Computed values

| compound | symmetry | system | method | remark | result |
|---|---|---|---|---|---|
| amorphous In-Ga-Zn-O (In:Ga:Zn = 1:4:1) | - | O atom (bonded to 2 Ga and 1 Zn; 3.16 Å from the defect) at interstitial H (charge -1; as H on metal; nearest metals Zn at 1.6 Å, Ga at 1.8 Å, Ga at 2.4 Å, Ga at 2.8 Å and Ga at 2.9 Å) | r²SCAN | not checked against measurements; a learned potential made the glass; usually not the lowest form at this charge; includes a lasting rearrangement of the glass; without the cell's charged background, about 0.2 eV higher per unit of positive charge; with the core hole its sign may differ | initial-state ΔBE(O 1s) vs. the O mean in the defect-free film -0.27 eV; initial-state O 1s core-level shift (CLS) from the same atom's binding energy in the pristine structure 0.61 eV |
| HF2⁻-induced cleavage of the Si-C bond of Si(OH)3-CH2F in water (cluster model of an as-deposited or plasma-treated low-k film) | - | 3 additional explicit water molecules, 1 M etchant, associative mechanism | B3LYP-D4/C-PCM | this method missed its lab check; B3LYP-D4 and ωB97M-V disagree, so the saddle may be misplaced | free energy difference at 25 °C between the two points that fix the ωB97M-V barrier (upper minus lower) 161.7 kJ/mol |
| the reaction Al(CH3)2Cl* → Al(CH3)2* + Cl* on Al/Rh-terminated RhAl(110) precovered with 15.8 Al per nm² | - | 1.01 nm² cell | harmonic transition-state theory on optB88-vdW//rev-vdW-DF2 | the same calculation in rev-vdW-DF2 missed its lab check on clean surfaces' barriers; the surface itself rearranges; may be too fast, as any rise to the separated fragments isn't counted | log10 of the forward rate constant in s⁻¹ at 200 °C 10.5; log10 of the forward rate constant in s⁻¹ at 300 °C 11.0; log10 of the forward rate constant in s⁻¹ at 400 °C 11.3; log10 of the reactive sticking probability at 300 °C 0.0 |
| (0001) surface of β-Si3N4 bearing 6.0 OH and 6.0 NH per square nanometer | - | band of the bend of NH bonded to two Si (the higher in wavenumber of 2 such; one mode per cell) at the reacting site before the step O-H* + Hf(NMe2)4 → O-Hf(NMe2)3* + HNMe2, 1.5 nm² per periodic cell | rev-vdW-DF2 | such values missed their lab check in r2SCAN+rVV10 | vibrational frequency in the harmonic approximation 1168 cm^-1 |
| 8-cation-layer unsupported (100) slab of polar Pmn2_1 HfO2 | - | Miller indices referred to a 3.4 × 5.1 × 3.8 Å cell, 2 H2O adsorbed per 39 Å² surface cell on each side | one-shot HSE06 on r2SCAN+rVV10 orbitals and geometries | not checked against measurements; sensitive to the arrangement of H | ionisation energy minus that of the adsorbate-free film (taken from the bulk valence band edge, mean of both sides) 1.17 eV |
| m-zirconia | - | Ge dopant on a Zr site paired with an O vacancy, charge +1, spin 1/2, on the O site with 3 Zr at a mean 2.09 Å, about C1 symmetry, nucleus: Ge with 4 O at 1.82 to 2.09 Å, part of the defect and with the most spin | r2SCAN on HSE06 geometries | this charge is never the stable one; the isotropic part lacks core polarization | ⁷³Ge isotropic HF parameter a -850 MHz; anisotropic ⁷³Ge hyperfine coupling constant b (A∥ = a + 2b) -13.8 MHz |
| rhombohedral lanthanum aluminate | R-3c, rhombohedral | F dopant on an O site paired with a La vacancy, charge -2, atom: Al with 5 O at 1.86 to 1.91 Å and 1 F at 1.98 Å, 2.0 Å from the defect | r²SCAN | - | Al Bader charge q (ground state) 2.52 e; change in Al Bader charge relative to the perfect crystal 0.00 e |
| La-atom interstitial in amorphous SiCN:H film material with hydrogen concentration of 21 at.% | - | charge +2, Fermi level at the gap centre, ⟨lowest-energy site⟩ averaged over the simulation cells | DD-PBE0 on r2SCAN geometries | not checked against measurements; the glass is a bond-switching model; the guest binds to a flaw of the glass in some cells; the glass settled further in some cells; charge or spin leaves the guest in some cells | solution energy relative to a free La atom -5.77 eV |
| GaN(0001) with 0.75 ML Cl (three per four top-layer Ga atoms) | - | one impact of a neutral 25 eV Ar atom, 0° incidence, targeted 0.1 Å from the highest atom, which is Cl, passing 0.13 Å from Cl 2.1 Å over the top and 0.40 Å from Ga level with the top, 0 K slab, z positive into the surface from the host's highest atom | r2SCAN molecular dynamics | the total energy wasn't well conserved; one trajectory, not a mean | projectile kinetic energy Ek at time 1.2 fs 25.02 eV; projectile kinetic energy Ek at time 7.1 fs 24.95 eV; projectile kinetic energy Ek at time 13 fs 23.89 eV; projectile kinetic energy Ek at time 19.4 fs 17.06 eV; projectile kinetic energy Ek at time 24.2 fs 6.91 eV; projectile kinetic energy Ek at time 38.4 fs 0.67 eV |
| amorphous In-Ga-Zn-O (In:Ga:Zn = 2:1:3) | - | Ga atom (with a share of the trapped electrons; neighbours O at 1.87, 1.90 and 1.93 Å; nearest metal Zn at 2.69 Å; 1.65 Å from the defect) at an O vacancy (charge 0; the missing O was bonded to 1 In, 1 Ga and 1 Zn; nearest metals Ga at 1.7 Å, Zn at 1.7 Å, In at 2.2 Å, In at 3.0 Å and Zn at 3.3 Å) | r²SCAN | such values missed their lab check; a learned potential made the glass | NQCC C_Q for Ga-71 -16.1 MHz; quadrupolar asymmetry 0.86 |
| ruthenium monosilicide | Pm-3m, cubic | W diffusion by exchange with a vacancy, Si-substitutional, in a pair with V_Si, rich limits at Δμi = 0 or zero vacancy formation energy, whichever is reached first, without other compounds | RPBE on r2SCAN geometries | the same calculation in r2SCAN missed its lab check; may not be converged with the cell's size; an upper bound; diffusion in real samples may be far faster | Ru-rich activation energy for diffusion via equilibrium vacancies 2.98 eV; Si-rich activation energy for diffusion via equilibrium vacancies 3.45 eV |
| Hf2Si2O5N2 in non-crystalline form | - | reaction Si-O + H2 → Si-H + H-O of one molecule with one Si-O bond, for one representative 1.63 Å Si–O bond, attacked Si coordinated by 1 O and 3 N, leaving O by 2 Si, Si–O–Si angle 132° | rev-vdW-DF2 on r2SCAN+rVV10 geometries | not checked against measurements; a learned potential made the glass; the search is unsure in glasses with a metal | ΔE(free molecule + empty glass → pre-reaction complex) -0.16 eV |
| germanium | - | Pd substitutional, charge-state-specific ground-state geometry | HSE | the spin is unsure | relaxation volume in charge state -1 with the Fermi level at the valence band maximum -0.7 Å^3; Ω_rel for q = -1 with EF at the conduction-band minimum -8.8 Å^3; minimum dE_f/dε over defect orientations for biaxial tensile strain in the (001) plane, q = -1, EF at the VBM -102 meV/%; max. slope of formation energy vs. (001) biaxial tensile strain across orientational variants of the defect, q = -1, EF = VBM 57 meV/%; strain derivative of the defect formation energy for uniaxial stress along [110] (tensile strain positive), charge state -1, EF at the VBM, minimum over defect orientations -98 meV/%; max. dE_f/dε over orientations (uniaxial stress ∥ [110], tensile ε > 0, q = -1, EF = E_VBM) 28 meV/% |
| reactant complex of the gas-phase reaction HfCp2Cl2 + Si(NH2)4 → Hf(NHSi(NH2)3)Cp2Cl + HCl | - | singlet; second reactant: a molecular model of an amino group; surface modeled: silicon nitride | ωB97X-D3(BJ) | - | entropy minus the summed entropies of the isolated reactants, all at 1 bar and 298 K -183.1 J/(mol K); Σq_Hirshfeld (atoms of reactant 1) -0.13 e |
| amorphous In-Ga-Zn-O (In:Ga:Zn = 1:2:1) | - | O atom (bonded to 3 In and 1 Ga; 3.92 Å from the defect) at an O vacancy holding one H (charge -1; as H on metal; the missing O was bonded to 1 In, 1 Ga and 1 Zn; nearest metals In at 1.6 Å, Zn at 1.9 Å, Ga at 2.1 Å, Ga at 3.1 Å and Ga at 3.3 Å) | r²SCAN | such values missed their lab check; a learned potential made the glass; it may ionize in a larger cell; metals trap two of the electrons, and in HSE06 such forms are almost never as stable as charge +1; includes a lasting rearrangement of the glass; the sign means little, as η is near 1 | ¹⁷O QCC (C_Q) -2.88 MHz; quadrupolar asymmetry 0.90 |
| reaction Hf(N(CH3)2)Cp(NH)* → Hf(N(CH3)2)(Cp)* + NH* on Hf/N-terminated HfN(100) | - | - | harmonic transition-state theory on rev-vdW-DF2 | this method missed its lab check on barriers | log10 of the forward rate constant in s⁻¹ at 200 °C -8.7; log10 of the forward rate constant in s⁻¹ at 300 °C -4.9; log10 of the forward rate constant in s⁻¹ at 400 °C -2.2; log10 kb (s⁻¹ per site, unit coverages) at 300 °C 9.0 |
| zirconium disilicide | Cmcm, orthorhombic | B_i migration, host Si pushed off its site and replaced by B in the relaxed initial state | RPBE on rescaled r2SCAN geometries | not checked against measurements; an unconverged hop may be higher | Em in the (010) plane (w/o ZPE) 1.07 eV; ZPE-corrected (010) in-plane migration barrier (ZPE from r2SCAN) 1.06 eV |
| a shorted capacitor of polar (Pca21) Hf0.5Zr0.5O2 (001) between W(110) electrodes | - | 8 cation planes thick, ordered alloy, bcc W strained to fit the film, abrupt single-domain model, polarization counted from cubic fluorite, polarized from bottom to top, with one added H atom in the top electrode, one per 79 Å², neutral cell, planes counted from the interface that the polarization points away from | r2SCAN+rVV10 | not checked against measurements | out-of-plane polar cation–anion displacement in cation layer 2 0.29 angstrom; out-of-plane polar cation–anion displacement in cation layer 3 0.31 angstrom; out-of-plane polar cation–anion displacement in cation layer 4 0.31 angstrom; out-of-plane polar cation–anion displacement in cation layer 5 0.31 angstrom; out-of-plane polar cation–anion displacement in cation layer 6 0.32 angstrom; out-of-plane polar cation–anion displacement in cation layer 7 0.32 angstrom |
| 3C-SiC | F-43m | Ti on C's site, charge +1, 1 unpaired electron, Ti relaxed off the site, like an interstitial beside a vacancy, no free-carrier scattering, 1e20 defects/cm³ | r2SCAN + T-matrix and Boltzmann transport | this method missed its lab check on dopants that give free carriers; the defect's scattering is probably a little low; leaves out scattering by the defect's spin or reorientation; may not be converged in the phonon mesh | drop in κ_lat at T = 300 K 62 %; extra thermal resistivity at T = 300 K 3.3 m K/kW |
| ordered In0.25Al0.75As | P-43m, cubic | C dopant on an Al site, alloy with an ordered atomic arrangement | DD-RSH-CAM | this method missed its lab check on levels | zero-phonon transition energy for hole capture by the q = 0 defect 1.36 eV; relaxation energy for hole capture in charge state 0 0.20 eV; average phonon energy for hole capture in charge state 0 31 meV; lower bound on the electron–phonon coupling strength (Huang–Rhys S) for hole capture at defect charge 0 6.4; classical energy barrier for hole capture by multiphonon emission at charge 0 1.70 eV; emission peak energy for radiative hole capture in charge state 0 1.16 eV |
| amorphous In-Ga oxide (In:Ga = 1:2) | - | Ga atom (neighbours O at 1.78, 1.82, 1.86 and 1.87 Å; nearest metal In at 3.04 Å), defect-free, quenched sample 8 | HSE06 ΔSCF on r2SCAN geometries | not checked against measurements; a learned potential made the glass | Ga 2p core-level binding energy shift relative to the Ga average in the defect-free film -0.44 eV |
| amorphous In-Ga-Zn oxide (In:Ga:Zn = 2:3:1) | - | O atom (bonded to 1 In, 1 Ga and 1 Zn; 3.05 Å from the defect) at an O vacancy with one H 6.0 Å away (charge -1; as H on metal; the missing O was bonded to 1 In and 2 Ga; the metals nearest to the vacant site are In at 2.0 Å, Zn at 2.3 Å, Ga at 2.5 Å, Ga at 3.0 Å and In at 3.1 Å) | LAK on r2SCAN geometries | such values missed their lab check; a learned potential made the glass; it may ionize in a larger cell; metals trap two of the electrons, and in HSE06 such forms are almost never as stable as charge +1 | ¹⁷O QCC (C_Q) 3.91 MHz |
| cubic calcium fluoride | - | F vacancy, total magnetic moment 0 μB for q = +1 and 1 μB for q = 0 | HSE | - | (1+/0) charge transition level above the VBM 7.66 eV; donor ionization energy (1+/0) 1.78 eV |
| In-Zn-O in the amorphous phase (In:Zn at. ratio 1:1) | - | O atom (bonded to 2 In and 1 Zn; 3.41 Å from the defect) at an O vacancy with one H 2.0 Å away (charge -1; as H on metal; the missing O was bonded to 1 In and 3 Zn; the metals nearest to the vacant site are In at 1.6 Å, Zn at 1.9 Å, Zn at 2.1 Å, Zn at 2.6 Å and Zn at 3.3 Å) | LAK on r2SCAN geometries | such values missed their lab check; a learned potential made the glass; it may ionize in a larger cell; metals trap two of the electrons, and in HSE06 such forms are almost never as stable as charge +1 | ¹⁷O QCC (C_Q) 5.02 MHz |